Computed values

Cu1 Rh2 Ti1 (No. 123), (100) facet; r2SCAN+rVV10; surface formation energy 2.6 J/m²
C3 Si1 Zr4 (No. 194), (0001) facet; r²SCAN; surface formation energy 2.2 J/m²
Cu2GaAlS4 (I-4), (101) surface; r²SCAN; surface formation energy 0.6 J/m²
Bi3 In1 S6 (No. 11), (100) facet; r²SCAN; surface formation energy 0.1 J/m²
S1 Se7 Zn8 (No. 216), (331) facet; r²SCAN; surface formation energy 0.6 J/m²
B2 ScRh (No. 221), (221) facet; r2SCAN+rVV10; surface formation energy 2.3 J/m²
ZrTi2N4 (Cmcm), (001) surface, another cut; r²SCAN; surface formation energy 2.0 J/m²
Cd1 In1 Li1 Se3 (No. 8), (51-2) facet; r2SCAN+rVV10; surface formation energy 0.5 J/m²
O1 Ti4 Zn2 (No. 12), (31-1) facet; PBEsol; surface formation energy 1.9 J/m²
C1 F5 N1 O1 S1 (No. 2), (102) facet; r2SCAN+rVV10; surface formation energy 0.1 J/m²
Ag2 Cd1 Ge1 Te4 (No. 82), (101) facet; r²SCAN; surface formation energy 0.3 J/m²
CdGa2O4 spinel, (100) facet; r²SCAN; surface formation energy 1.2 J/m²
CsCuO (Cmcm), (100) surface; r²SCAN; surface formation energy 0.2 J/m²
YMg2Au3 (P-3m1), (0001) surface; r²SCAN (remark: perhaps lowered by a distortion); surface formation energy 1.0 J/m²
Cd2 Pm1 Sn1 (No. 123), (113) facet; r²SCAN; surface formation energy 0.8 J/m²
Ge1 Sc1 V1 (No. 139), (001) facet; r²SCAN; surface formation energy 1.0 J/m²